Simulation summary

When PdAuSn (F-43m) is calculated with GAM, the theoretical band gap is 0.0 eV. We ran optB86b-vdW on ordered Ta2.5Nb0.5CN2 (Amm2) and found that its theoretical band gap is 0.0 eV. We ran DD-r2SCANH on ScAgCr2O8 (I-4m2) (pressure: 7.5 GPa) and found that its theoretical band gap is 1.5 eV. We ran HSE on KTlIn2Cl4 (P2/m) (using the RbTlIn2Cl4 cell parameters) and found that its theoretical band gap is 2.8 eV. We ran DFT-LDA on CuInGa4O8 (F-43m) and found that its theoretical band gap is 0.0 eV. We ran r²SCAN on Li2CuP (F-43m) and found that its theoretical band gap is 1.5 eV. We ran optB88-vdW on VMoSi3Ge (Cm) (under biaxial strain of +4.5% in the (100) plane, other dimensions fixed) and found that its theoretical band gap is 0.0 eV. When HfZr2N (C2) is calculated with GGA-PBEsol, the theoretical band gap is 0.0 eV. We ran RS-DDH+SOC on Mg2La2CuAgP4 (Cm) and found that its theoretical band gap is 1.0 eV. We ran HSE on NiAs-type barium monoxide (P63/mmc) (P63/mmc before relaxation) and found that its theoretical band gap is 3.8 eV. Experiment gives BaO (Fm-3m) a band gap of 4.2 eV (single crystal). We ran HSE on Mg3Pd6Ag2Au (C2/m) (under biaxial strain of +1.6% in the (001) plane, other dimensions fixed) and found that its theoretical band gap is 0.0 eV. When SrGaB2S3O3 (P1) is calculated with DFT-LDA, the theoretical band gap is 0.0 eV.